Simulation summary

crystal, space group, method, valence-band spin splitting [meV], linear spin-splitting coefficient for holes [eV Å], SOC-induced conduction-band spin splitting [meV], spin-splitting coefficient αCB [eV Å]
BaTcO4Cl, "C2/m, No. 12", r2SCAN with spin–orbit coupling, 0.00, 0.00, 0.00, 0.00